formula; space group; system; theory; remark; result; measured
NiV2O6; C2/m; sheet, 2 layers; LDA; -; E_vac − E_VBM 6.5 eV; -
cubic CoNi3Si8; Pm-3m; -; RPBE; doubtful; density of states within about 0.4 eV of the Fermi energy 0.163 states/eV per atom; -
tetragonal MgZnO2; P4/mmm; (110) surface, 4.2 Å thick; PBE+D4; doubtful: it includes the strain energy of another functional's geometry; surface energy γ 1.0 J m⁻²; -
TiTaSi4; F222; (110) surface, 4.2 Å film; PBE; -; vacuum work function 4.1 eV; -
hcp Cu; -; (0001) surface, 8.2 Å thick; PBEsol; -; surface energy γ 1.6 J m⁻²; Cu (Fm-3m): mean surface energy = 1.78 J/m²
hexagonal VSi2; -; (0001) surface, 10.5 Å thick; PBEsol; -; total magnetic moment per atom 0.2 μB/atom; -
trigonal CaCd2P2; P-3m1; -; PBEsol+D3(BJ); doubtful: it includes the strain energy of another functional's geometry; formation energy -0.6 eV per atom; -
tetragonal Na2Au; I4/mcm; W_{Na} center, substituted fraction x = 1/16; LDA; -; density of states within about 0.4 eV of the Fermi energy 0.379 states/eV per atom; -
RhPb2; I4/mcm; (101) surface, 6.6 Å film; RPBE; -; density of states within about 0.2 eV of the Fermi energy 0.556 states/eV per atom; -
RbCl; R-3m; S substituting for Cl, under +1% of biaxial strain in the (111) plane, 1 in 16; PBE+D3(BJ); -; "total spin moment ms of the cell 1 μ_B; largest atomic spin magnetic moment 0.924 μ_B"; -
CsRbSnBr6; F-43m; (110) surface, 11.8 Å film; PBE; -; surface energy γ 0.1 J m⁻²; -
orthorhombic PdSeS; Pca21; (100) surface, 5.8 Å thick; WC; doubtful: it includes the strain energy of another functional's geometry; surface energy γ 0.3 J m⁻²; -
Si3Ge2Sn; Imm2; -; PET-OMAD-S (machine-learned potential); -; V/N 23 Å^3/atom; -
SnBiSbTe4; -; sheet; HSE06; doubtful; EA 4.3 eV; -
trigonal Hg2SeTe; P3m1; Zn_{Hg} center (next to 1 Se and 3 Te), substituted fraction x = 1/18; PBE; -; "lattice parameter a 4.550 Å; cell parameter along the c axis 7.457 Å; ⟨dNN⟩ (dopant site, 4-fold coordination) 2.638 Å; relative variation of the volume per atom -1.309 %"; -
orthorhombic HInO2; Pmn21; P_{O} center (4-fold site), substituted fraction x = 1/16; r²SCAN; -; "total spin moment ms of the cell 1 μ_B; largest atomic spin magnetic moment 0.236 μ_B"; -
HfS2; -; V_{S}^{0} center in a sheet, 36-atom host supercell; HSE06; -; "calculated max. energy gap near EF 1.979 eV; calculated energy separation between the highest filled and lowest empty states 0.156 eV; largest atomic spin magnetic moment 0.000 μ_B"; -
monoclinic BiSb5Se2Te7; Cm; 2D slab, 2-layer slab; r2SCAN+D3(BJ); doubtful; EA 4.6 eV; -
orthorhombic TaW; Cmmm; -; PBE; -; "lattice parameter a 3.240 Å; lattice parameter b 4.628 Å; cell parameter along the c axis 4.541 Å"; -
cubic NbC; F-43m; (110) surface, 10.2 Å thick; PBEsol; -; vacuum work function 3.9 eV; NbC (Fm-3m): work function = 3.8 eV
tetragonal GeSi2N4; I-42d; -; PBEsol; -; "lattice parameter a 6.543 Å; cell parameter along the c axis 6.635 Å; D_calc 4.322 g cm⁻³; mean nearest-neighbor separation 1.759 Å; average distance from Si to its 4 nearest neighbors 1.746 Å"; -
orthorhombic GeSi3; Pmn21; (100) surface, H-passivated thin film, t = 5.8 Å; HSE06@PBE; -; calculated band gap 2.1 eV; -
WSe2; -; 2D slab; HSE06; -; E_vac − E_VBM 5.5 eV; -
orthorhombic Zr4CN; Cmmm; (100) surface, 7.6 Å thick; WC; doubtful: it includes the strain energy of another functional's geometry; surface energy γ 2.5 J m⁻²; -